detailed balance with unit sticking on r2SCAN+rVV10//rev-vdW-DF2 run on CH₃NC(CH₃)NCH₂ on the Co/Si-terminated (100) surface of CoSi (remark: the same calculation in rev-vdW-DF2 missed its lab check on binding energies; the slab's lower magnetic state isn't used) finished: log10(k_des/s⁻¹) at 200 °C = -16.1, log10(k_des/s⁻¹) at 300 °C = -9.9, log10(k_des/s⁻¹) at 400 °C = -5.6
detailed balance with unit sticking on optB88-vdW//rev-vdW-DF2 run on Ru(Me-amd)2(CO)2 adsorbed on Ru/Si-terminated CsCl-type RuSi(110), Me-amd: N,N'-dimethylacetamidinate (remark: the same calculation in rev-vdW-DF2 missed its lab check on binding energies) finished: log10(k_des/s⁻¹) at 200 °C = 8.1, log10(k_des/s⁻¹) at 300 °C = 10.1, log10(k_des/s⁻¹) at 400 °C = 11.5
detailed balance with unit sticking on optB88-vdW//rev-vdW-DF2 run on molecularly adsorbed H(acac) on Mo(110), Hacac: acetylacetone (enol) (remark: the same calculation in rev-vdW-DF2 missed its lab check on binding energies) finished: log10(k_des/s⁻¹) at 200 °C = -6.5, log10(k_des/s⁻¹) at 300 °C = -1.9, log10(k_des/s⁻¹) at 400 °C = 1.3
detailed balance with unit sticking on rev-vdW-DF2 run on NH3 adsorbed on Si-terminated ZrSi2(021) (axes c < a < b) (remark: this method missed its lab check on binding energies) finished: log10(k_des/s⁻¹) at 200 °C = 6.7, log10(k_des/s⁻¹) at 300 °C = 8.2, log10(k_des/s⁻¹) at 400 °C = 9.3
detailed balance with unit sticking on optB88-vdW//rev-vdW-DF2 run on WOCl adsorbed on W(110) (remark: the same calculation in rev-vdW-DF2 missed its lab check on binding energies) finished: log10(k_des/s⁻¹) at 200 °C = -50.1, log10(k_des/s⁻¹) at 300 °C = -38.1, log10(k_des/s⁻¹) at 400 °C = -29.7
detailed balance with unit sticking on rev-vdW-DF2 run on CHCCHCO* on Ru(101̄1) (remark: this method missed its lab check on binding energies) finished: log10(k_des/s⁻¹) at 200 °C = -35.1, log10(k_des/s⁻¹) at 300 °C = -25.4, log10(k_des/s⁻¹) at 400 °C = -18.7
detailed balance with unit sticking on rev-vdW-DF2 run on CH₃OH on Si-terminated tetragonal WSi₂(112) (remark: this method missed its lab check on binding energies) finished: log10(k_des/s⁻¹) at 200 °C = 9.3, log10(k_des/s⁻¹) at 300 °C = 10.4, log10(k_des/s⁻¹) at 400 °C = 11.2
detailed balance with unit sticking on rev-vdW-DF2 run on H2 adsorbed on Rh(211) (remark: this method missed its lab check on binding energies) finished: log10(k_des/s⁻¹) at 200 °C = 8.3, log10(k_des/s⁻¹) at 300 °C = 9.3, log10(k_des/s⁻¹) at 400 °C = 10.0
detailed balance with unit sticking on r2SCAN+rVV10//rev-vdW-DF2 run on Al(CH₂CHCH₂)(N(CH₃)₂)2(ad) on the (110) face of IrAl ending in a mixed Al–Ir layer (remark: the same calculation in rev-vdW-DF2 missed its lab check on binding energies) finished: log10(k_des/s⁻¹) at 200 °C = -18.9, log10(k_des/s⁻¹) at 300 °C = -11.8, log10(k_des/s⁻¹) at 400 °C = -6.8
detailed balance with unit sticking on RPBE//rev-vdW-DF2 run on HF on Si-terminated tetragonal MoSi₂(112) (remark: the same calculation in rev-vdW-DF2 missed its lab check on binding energies) finished: log10(k_des/s⁻¹) at 200 °C = 13.2, log10(k_des/s⁻¹) at 300 °C = 13.2, log10(k_des/s⁻¹) at 400 °C = 13.2
detailed balance with unit sticking on rev-vdW-DF2 run on I2* on Si-terminated TaSi₂(101̄2) (remark: this method missed its lab check on binding energies) finished: log10(k_des/s⁻¹) at 200 °C = 8.0, log10(k_des/s⁻¹) at 300 °C = 9.2, log10(k_des/s⁻¹) at 400 °C = 10.0
detailed balance with unit sticking on r2SCAN+rVV10//rev-vdW-DF2 run on Ni(CO)₄* on Si-terminated NiSi₂(111) (remark: the same calculation in rev-vdW-DF2 missed its lab check on binding energies) finished: log10(k_des/s⁻¹) at 200 °C = 12.1, log10(k_des/s⁻¹) at 300 °C = 12.7, log10(k_des/s⁻¹) at 400 °C = 13.1
detailed balance with unit sticking on optB88-vdW//rev-vdW-DF2 run on cyclo[CH₂CH₂CH₂CH₂CH₂]* on Al-terminated RuAl(100) (remark: the same calculation in rev-vdW-DF2 missed its lab check on binding energies) finished: log10(k_des/s⁻¹) at 200 °C = 10.8, log10(k_des/s⁻¹) at 300 °C = 11.6, log10(k_des/s⁻¹) at 400 °C = 12.1
detailed balance with unit sticking on r2SCAN+rVV10//rev-vdW-DF2 run on AlClI₂(ads) on Al-terminated CuAl₂(001), θ phase (remark: the same calculation in rev-vdW-DF2 missed its lab check on binding energies) finished: log10(k_des/s⁻¹) at 200 °C = -4.1, log10(k_des/s⁻¹) at 300 °C = -0.5, log10(k_des/s⁻¹) at 400 °C = 2.0
detailed balance with unit sticking on optB88-vdW//rev-vdW-DF2 run on SiCl2I2 adsorbed on Si-terminated Mo3Si(110) (remark: the same calculation in rev-vdW-DF2 missed its lab check on binding energies) finished: log10(k_des/s⁻¹) at 200 °C = -4.9, log10(k_des/s⁻¹) at 300 °C = -1.0, log10(k_des/s⁻¹) at 400 °C = 1.6
detailed balance with unit sticking on rev-vdW-DF2 run on CH₃CH(CH₃)NCHCH₃ on the Ni/Si-terminated (111) surface of NiSi (remark: this method missed its lab check on binding energies) finished: log10(k_des/s⁻¹) at 200 °C = -3.2, log10(k_des/s⁻¹) at 300 °C = 0.7, log10(k_des/s⁻¹) at 400 °C = 3.4
detailed balance with unit sticking on r2SCAN+rVV10//rev-vdW-DF2 run on CoCp(CO)2 adsorbed on Co(0001) (remark: the same calculation in rev-vdW-DF2 missed its lab check on binding energies; its magnetic state may differ from rev-vdW-DF2's) finished: log10(k_des/s⁻¹) at 200 °C = -9.7, log10(k_des/s⁻¹) at 300 °C = -4.7, log10(k_des/s⁻¹) at 400 °C = -1.3
detailed balance with unit sticking on optB88-vdW//rev-vdW-DF2 run on MoOBr on β-Mo₂N(001) with both Mo and N atoms in the terminating layer (remark: the same calculation in rev-vdW-DF2 missed its lab check on binding energies) finished: log10(k_des/s⁻¹) at 200 °C = -43.1, log10(k_des/s⁻¹) at 300 °C = -32.3, log10(k_des/s⁻¹) at 400 °C = -24.8
detailed balance with unit sticking on rev-vdW-DF2 run on SiF₃I* on Si-terminated PtSi(011) (setting with b < a < c) (remark: this method missed its lab check on binding energies) finished: log10(k_des/s⁻¹) at 200 °C = 13.2, log10(k_des/s⁻¹) at 300 °C = 13.6, log10(k_des/s⁻¹) at 400 °C = 13.9
detailed balance with unit sticking on rev-vdW-DF2 run on SiH2Br2 adsorbed on Si-terminated C54-TiSi2(111) (remark: this method missed its lab check on binding energies; some starts fell apart, so it may be short-lived) finished: log10(k_des/s⁻¹) at 200 °C = 10.5, log10(k_des/s⁻¹) at 300 °C = 11.6, log10(k_des/s⁻¹) at 400 °C = 12.2
detailed balance with unit sticking on r2SCAN+rVV10//rev-vdW-DF2 run on N(CH3)3 adsorbed on Pt(111) (remark: the same calculation in rev-vdW-DF2 missed its lab check on binding energies) finished: log10(k_des/s⁻¹) at 200 °C = -0.2, log10(k_des/s⁻¹) at 300 °C = 2.8, log10(k_des/s⁻¹) at 400 °C = 4.8
detailed balance with unit sticking on rev-vdW-DF2 run on SiI₃CH₃ on Si-terminated HfSi(210) (b < c < a setting) (remark: this method missed its lab check on binding energies; an adsorbate has partly split; some starts fell apart, so it may be short-lived) finished: log10(k_des/s⁻¹) at 200 °C = -7.8, log10(k_des/s⁻¹) at 300 °C = -3.5, log10(k_des/s⁻¹) at 400 °C = -0.5
detailed balance with unit sticking on r2SCAN+rVV10//rev-vdW-DF2 run on CH2CNH adsorbed on Cu(111) (remark: the same calculation in rev-vdW-DF2 missed its lab check on binding energies) finished: log10(k_des/s⁻¹) at 200 °C = 5.9, log10(k_des/s⁻¹) at 300 °C = 8.0, log10(k_des/s⁻¹) at 400 °C = 9.4
detailed balance with unit sticking on rev-vdW-DF2 run on adsorbed cyclo-C(CH₂CH₃)CH₂CH₂CH₂CH on the (211) surface of iridium (remark: this method missed its lab check on binding energies) finished: log10(k_des/s⁻¹) at 200 °C = -6.9, log10(k_des/s⁻¹) at 300 °C = -2.5, log10(k_des/s⁻¹) at 400 °C = 0.5